Calculated properties

Al5C3N (P63/mmc), at T = 300 K; r2SCAN; 3rd-order/2nd-order force ratio in percent for thermal displacements with classical statistics 13; percentage share of four-phonon interactions in the scattering of heat-conducting phonons 4; percentage contribution of tunneling to thermal conductivity 4